Computed values

r2SCAN+rVV10 predicts that NaTlO [R3m] (remark: without LO-TO splitting) has a highest-frequency Γ mode without LO–TO splitting of 364 cm^-1.
r2SCAN+rVV10 gives LiPbLaCl6 [P3] (remark: without LO-TO splitting) a highest-frequency Γ mode without LO–TO splitting of 248 cm^-1.
r2SCAN predicts that potassium iodate (KIO3) [Pc] (remark: without LO-TO splitting) has a highest-frequency Γ mode without LO–TO splitting of 802 cm^-1.
r2SCAN predicts that ReAsO6 [R-3] (remark: without LO-TO splitting) has a highest-frequency Γ mode without LO–TO splitting of 982 cm^-1.
r2SCAN+rVV10 gives Na4SnS4 [P-421c] (remark: without LO-TO splitting) a highest-frequency Γ mode without LO–TO splitting of 349 cm^-1.
r2SCAN predicts that K4P3H7 [R3] (remark: without LO-TO splitting) has a highest-frequency Γ mode without LO–TO splitting of 2322 cm^-1.
r2SCAN+rVV10 predicts that Lu2GeTe4 [Fd-3m] (remark: without LO-TO splitting) has a highest-frequency Γ mode without LO–TO splitting of 161 cm^-1.
r2SCAN predicts that GaSi2As [R3m] (remark: without LO-TO splitting) has a highest-frequency Γ mode without LO–TO splitting of 491 cm^-1.
r2SCAN gives Rb2Sr2W3O12 [C2] (remark: without LO-TO splitting) a highest-frequency Γ mode without LO–TO splitting of 966 cm^-1.
r2SCAN gives Na2BaUOS4 [Pm] (remark: without LO-TO splitting) a highest-frequency Γ mode without LO–TO splitting of 475 cm^-1.
HSE06 predicts that Mg3TeO6 [R-3] (remark: without LO-TO splitting) has a highest-frequency Γ mode without LO–TO splitting of 796 cm^-1.
r2SCAN gives scandium carbodiimide (Sc2(CN2)3) [P6322] (remark: without LO-TO splitting) a highest-frequency Γ mode without LO–TO splitting of 2274 cm^-1.
r2SCAN gives Li2TlInO4 [I-4m2] (remark: without LO-TO splitting) a highest-frequency Γ mode without LO–TO splitting of 527 cm^-1.
r2SCAN+rVV10 predicts that mercuric iodate (Hg(IO3)2) [P21/c] (remark: without LO-TO splitting) has a highest-frequency Γ mode without LO–TO splitting of 786 cm^-1.
r2SCAN+rVV10 predicts that Sr4Sb2O [I4mm] (remark: without LO-TO splitting) has a highest-frequency Γ mode without LO–TO splitting of 307 cm^-1.
r2SCAN gives K2TaNbO6 [Cm] (remark: without LO-TO splitting) a highest-frequency Γ mode without LO–TO splitting of 837 cm^-1.
r2SCAN+rVV10 predicts that BaAg4Te3 [P4/mmm] (remark: without LO-TO splitting) has a highest-frequency Γ mode without LO–TO splitting of 140 cm^-1.
r2SCAN predicts that barium squarate (BaC4O4) [I41/a] (remark: without LO-TO splitting) has a highest-frequency Γ mode without LO–TO splitting of 1814 cm^-1.
r2SCAN gives sodium tetrachloroiodate (NaICl4) [C2/m] (remark: without LO-TO splitting) a highest-frequency Γ mode without LO–TO splitting of 284 cm^-1.
r2SCAN+D4 predicts that lutetium oxychloride (LuOCl) [R-3m] (remark: without LO-TO splitting) has a highest-frequency Γ mode without LO–TO splitting of 507 cm^-1.
r2SCAN+rVV10 predicts that HgSb2S4 [C2/m] (remark: without LO-TO splitting) has a highest-frequency Γ mode without LO–TO splitting of 352 cm^-1.
r2SCAN predicts that scheelite-type lithium scandium tetrafluoride (remark: without LO-TO splitting) has a highest-frequency Γ mode without LO–TO splitting of 527 cm^-1.
r2SCAN gives PrYO3 [Pnma] (remark: without LO-TO splitting) a highest-frequency Γ mode without LO–TO splitting of 619 cm^-1.
r2SCAN gives KCaBO3 [C2/m] (remark: without LO-TO splitting) a highest-frequency Γ mode without LO–TO splitting of 1199 cm^-1.
r2SCAN gives Ra2BaI3F3 [Cmme] (remark: without LO-TO splitting) a highest-frequency Γ mode without LO–TO splitting of 248 cm^-1.
r2SCAN gives Rb2Y2W3O13 [C2/c] (remark: without LO-TO splitting) a highest-frequency Γ mode without LO–TO splitting of 978 cm^-1.
r2SCAN+rVV10 predicts that Rb2AuICl6 [Cmmm] (remark: without LO-TO splitting) has a highest-frequency Γ mode without LO–TO splitting of 361 cm^-1.
r2SCAN gives LiRaCl3 [I4/mcm] (remark: without LO-TO splitting) a highest-frequency Γ mode without LO–TO splitting of 317 cm^-1.
r2SCAN+rVV10 predicts that CsBi2ClF6 [Amm2] (remark: without LO-TO splitting) has a highest-frequency Γ mode without LO–TO splitting of 491 cm^-1.
r2SCAN+rVV10 gives dolomite-type MgSn(BO3)2 (remark: without LO-TO splitting) a highest-frequency Γ mode without LO–TO splitting of 1250 cm^-1.
r2SCAN predicts that Sr2TaSbO6 [C2/m] (remark: without LO-TO splitting) has a highest-frequency Γ mode without LO–TO splitting of 753 cm^-1.
r2SCAN+rVV10 gives KSb5S8 [Pc] (remark: without LO-TO splitting) a highest-frequency Γ mode without LO–TO splitting of 348 cm^-1.